We ran r2SCAN with HSE06 band edges on Sb_Sn in SrSnF6 (space group Fm-3m, cubic) and found that its charge-state transition level (+/0) referenced to the VBM is 5.56 eV, its charge-state transition level (+/0) under the CBM is 2.54 eV, its charge-state transition level (0/-) referenced to the VBM is 5.96 eV and its charge-state transition level (0/-) under the CBM is 2.14 eV. We ran DFT-HSE06 on Cl on S's site in Rb6InP3S14 (space group C2/c) (site 8f at 0.07 0.05 0.35) (remark: further charges may be stable) and found that its charge-state transition level (+/-) referenced to the VBM is 1.70 eV and its charge-state transition level (+/-) under the CBM is 1.36 eV. We ran r2SCAN+U on the (0001) surface of MnHfO3 (space group R-3) (ending in Mn over 3 O) and found that its surface energy per unit area is 0.8 J/m². When Mg on Cu's site in Cu2HfTe2S (space group C2/m) (site 4i at 0.05 0 0.14) is calculated with r2SCAN with HSE06 band edges, the charge-state transition level (+/0) referenced to the VBM is 0.38 eV and the charge-state transition level (+/0) under the CBM is 0.03 eV. We ran DFT-HSE06 on Ru interstitial migration in zinc-blende BAs (space group F-43m, cubic) (q=0, unpaired electrons: 2) and found that its barrier to long-range migration in three dimensions is 2.14 eV. When H_i in wurtz-kesterite Li2ZnSnSe4 (in the growth regime where the defect forms most readily) is calculated with r2SCAN with HSE06 band edges (remark: further charges may be stable), the defect formation energy of the +1 charge state for E_F at the valence band edge is 0.27 eV and the defect formation energy of the -1 charge state for E_F at the valence band edge is 3.61 eV. We ran DFT-r2SCAN on the Sr–Te exchange defect in SrTeO3 (space group P21/c, monoclinic) (charge: 0) and found that its close anti-site pair energy is 3.20 eV. When V_O in ZnGaAlO4 (space group Imma, orthorhombic) (on the 8i (0.23, 0.25, 0.02) site) is calculated with r2SCAN with HSE06 band edges (remark: further charges may be stable), the zero-phonon transition energy for hole capture by the q = +1 defect is 2.90 eV, the reorganization energy for hole capture by the q = +1 defect is 1.25 eV, the average vibrational quantum for hole capture by a center of charge +1 is 46 meV, the S (Huang–Rhys, lower bound) for h⁺ capture at q = +1 is 27.0, the classical barrier height E_b for nonradiative h⁺ capture at q = +1 is 0.55 eV and the photoluminescence peak energy for radiative recombination of a valence-band hole with the defect in charge state +1 is 1.65 eV. We ran DFT-r2SCAN on the (210) face of HfCoP (space group Pnma, orthorhombic) (P termination above Hf) and found that its E_vac − E_F is 4.0 eV. When interstitial H in BaYAgSe3 (space group Cmcm) is calculated with DFT-HSE06, the charge-state transition level (+/-) referenced to the VBM is 1.31 eV and the charge-state transition level (+/-) under the CBM is 0.76 eV. We ran DFT-r2SCAN on the (010) surface of La5Gd3O12 (space group P1) (ending in GdO3 over La, from the bulk band edges) and found that its E_vac − E_CBM is 0.5 eV. We ran r2SCAN+rVV10 with HSE06 band edges on Mn on Sr's site in antiperovskite Sr3SnO (space group Pm-3m) (in the growth that favours it most) and found that its defect formation energy of the 0 charge state for E_F at the valence band edge is 1.45 eV and its defect formation energy of the -1 charge state for E_F at the valence band edge is 2.03 eV. We ran r2SCAN+rVV10 with HSE06 band edges on C_Sb in CaZn2Sb2 (space group P-3m1, trigonal) and found that its charge-state transition level (0/-) referenced to the VBM is 0.01 eV and its charge-state transition level (0/-) under the CBM is 0.49 eV. When Fe_Ga in Sr3Ga2P4 (space group C2/c, monoclinic) (in the growth regime where the defect forms most readily) is calculated with r2SCAN with HSE06 band edges, the defect formation energy of the +2 charge state for E_F at the valence band edge is 1.09 eV, the defect formation energy of the +1 charge state for E_F at the valence band edge is 0.59 eV, the defect formation energy of the 0 charge state for E_F at the valence band edge is 0.67 eV, the defect formation energy of the -1 charge state for E_F at the valence band edge is 1.60 eV, the defect formation energy of the -2 charge state for E_F at the valence band edge is 3.24 eV and the defect formation energy of the -3 charge state for E_F at the valence band edge is 5.42 eV. When Cr on Mg's site in MgInAlTe4 (space group I-4) is calculated with r2SCAN+rVV10 with HSE06 band edges, the charge-state transition level (+/0) referenced to the VBM is 0.50 eV, the charge-state transition level (+/0) under the CBM is 1.68 eV, the charge-state transition level (0/-) referenced to the VBM is 1.42 eV and the charge-state transition level (0/-) under the CBM is 0.76 eV. We ran r2SCAN+rVV10 with HSE06 band edges on V_Br in C8H12Br2O4 (space group P21/c, monoclinic) (chemical potentials set by the host's decomposition products) and found that its defect formation energy with E_F halfway between the VBM and CBM is 1.11 eV.